Computed values

orthorhombic Y4SiPTe2 in Imma, no. 74 | r2SCAN | density ρ 5.186 g/cm³ | mean distance to the closest neighbouring atom 2.919 angstrom | cell length a 8.418 angstrom | lattice constant b 11.97 angstrom | cell length c 8.511 angstrom | mean Si-site bond distance (CN = 6) 2.854 angstrom
trigonal Ga$_{3}$O$_{14}$SbSi$_{2}$Sr$_{3}$ in P321, no. 150 | r2SCAN | density ρ 4.773 g/cm³ | mean distance to the closest neighbouring atom 1.841 angstrom | cell length a 8.294 angstrom | cell length c 5.104 angstrom | mean Sr-site bond distance (CN = 8) 2.679 angstrom
cubic intermetallic ScHfIrCo in F$\bar{4}$3m, no. 216, +1% biaxial strain in the (110) plane | PBEsol | density ρ 12.27 g/cm³ | mean distance to the closest neighbouring atom 2.733 angstrom | shortest Co nearest-neighbour distance 2.732 angstrom | distance from cobalt to the furthest atom in its first coordination sphere 2.774 angstrom | relative change in the (110) interplanar spacing -0.990 %
WSeS in Imm2 | HSE06+D3 | density ρ 8.541 g/cm³ | mean distance to the closest neighbouring atom 2.429 angstrom | cell length a 3.204 angstrom | lattice constant b 25.85 angstrom | cell length c 5.537 angstrom